{"compound": "RhCu2Al3", "space_group": "P-3m1", "method": "PBEsol", "ρ(300 K) [uOhm cm]": 8.4}
{"compound": "ZrTi5C6", "space_group": "No. 164", "method": "r²SCAN", "ρ(300 K) [uOhm cm]": 14.8}
{"compound": "Mg4ZnAl", "space_group": "No. 97", "method": "PBEsol", "ρ(300 K) [uOhm cm]": 7.7}
{"compound": "NbW4MoC6", "space_group": "No. 187", "method": "r²SCAN", "ρ(300 K) [uOhm cm]": 22.1}
{"compound": "RhPdAs", "space_group": "No. 216", "system": "in the unit cell of RhNiAs", "method": "PBEsol", "ρ(300 K) [uOhm cm]": 9.6}
{"compound": "YHfPt4Ga2", "space_group": "No. 187", "method": "PBEsol", "ρ(300 K) [uOhm cm]": 23.5}
{"compound": "Y3ZnCu2", "space_group": "No. 123", "method": "r²SCAN", "ρ(300 K) [uOhm cm]": 34.1}
{"compound": "InNiSb", "space_group": "No. 216", "method": "r²SCAN", "ρ(300 K) [uOhm cm]": 11.7}
{"compound": "MgTi4InN2", "space_group": "P-6m2", "method": "PBEsol", "ρ(300 K) [uOhm cm]": 57.0}
{"compound": "Ti6PtGa", "space_group": "Pm-3", "method": "PBEsol", "ρ(300 K) [uOhm cm]": 78.9}
{"compound": "Sc3NiGa2Al3", "space_group": "No. 189", "method": "r²SCAN", "ρ(300 K) [uOhm cm]": 30.3}
{"compound": "Sc3Zr", "space_group": "No. 123", "method": "r²SCAN", "ρ(300 K) [uOhm cm]": 73.2}
{"compound": "NiAs-type AlAs", "space_group": "P63/mmc", "method": "PBEsol", "ρ(300 K) [uOhm cm]": 35.3}
{"compound": "BaPtSb2", "space_group": "No. 10", "method": "PBEsol", "ρ(300 K) [uOhm cm]": 37.1}
{"compound": "HfAuCuIn", "space_group": "F-43m", "method": "r²SCAN", "ρ(300 K) [uOhm cm]": 21.9}
{"compound": "Y2HfNiCu2Al3", "space_group": "No. 38", "method": "r²SCAN", "ρ(300 K) [uOhm cm]": 49.9}
{"compound": "CaIr2BP", "space_group": "No. 107", "method": "r²SCAN", "ρ(300 K) [uOhm cm]": 25.7}
{"compound": "PtPd2", "space_group": "No. 164", "method": "PBEsol", "ρ(300 K) [uOhm cm]": 8.7}
{"compound": "YCo2Si2", "space_group": "No. 139", "method": "r²SCAN", "ρ(300 K) [uOhm cm]": 12.1}
{"compound": "Mg3Pd2Cu", "space_group": "No. 123", "method": "PBEsol", "ρ(300 K) [uOhm cm]": 5.8}
{"compound": "Ta3Ti3Ge2Si", "space_group": "No. 189", "method": "r²SCAN", "remark": "doubtful", "ρ(300 K) [uOhm cm]": 122.9}
{"compound": "ZrTaC2", "space_group": "No. 166", "method": "PBEsol", "ρ(300 K) [uOhm cm]": 15.4}
{"compound": "SrAlSi", "space_group": "P4/nmm", "system": "on the lattice of CaAlSi", "method": "PBEsol", "ρ(300 K) [uOhm cm]": 29.7}
{"compound": "HfTiMoNi", "space_group": "No. 99", "method": "PBEsol", "ρ(300 K) [uOhm cm]": 26.1}